Simulation summary

When tetragonal Sr2ZrNbO6 (#123) (at a pressure of 8 GPa) is calculated with LDA, the calculated electronic band gap is 0.00 eV. We ran HSE06@PBE on tetragonal Na4BaS2Cl2 (#123) and found that its calculated electronic band gap is 3.31 eV. When orthorhombic TiVO4 (#30) (-3% uniaxial strain parallel to [001]) is calculated with PBEsol, the calculated electronic band gap is 0.00 eV. When cubic Ni3Au (#225) is calculated with PBEsol, the calculated electronic band gap is 0.00 eV.